Computed values

In<sub>3</sub>Pt<sub>4</sub>SbSr<sub>2</sub> (#115) by DFT (r2SCAN) → width of the photon-energy range with hyperbolic dispersion 0.00 eV, interband ε<sub>2</sub> averaged over 800–2500 nm 39
CaCu (#194) by r2SCAN+rVV10 → width of the photon-energy range with hyperbolic dispersion 0.00 eV, interband ε<sub>2</sub> averaged over 800–2500 nm 24